Calculations on an In atom (bonded to 6 O; 3.90 Å from the defect) at interstitial H (charge +1; as a hydroxyl; nearest metals Zn at 2.3 Å, Zn at 2.3 Å, Zn at 2.6 Å, In at 2.6 Å and In at 2.8 Å) in amorphous indium zinc oxide with an atomic In:Zn ratio of 1:1 with r2SCAN meta-GGA (remark: not checked against measurements; a learned potential made the glass; without the cell's charged background, about 0.2 eV higher per unit of positive charge; with the core hole its sign may differ) yield an initial-state In 1s binding-energy shift (relative to its element's mean in the defect-free film) of -0.24 eV and an initial-state In 1s binding-energy shift (relative to the same atom without the defect) of 0.02 eV.